We ran r2SCAN+rVV10 on monoclinic BaIn2P2 (P2_1/m) and found that its shear modulus μ is 29.5 GPa, its Young's modulus is 73.2 GPa, its Poisson's ratio is 0.24, its density ρ is 5.24 g cm⁻³, its bulk modulus of elasticity is 44.8 GPa and its universal anisotropy index A^U is 0.92.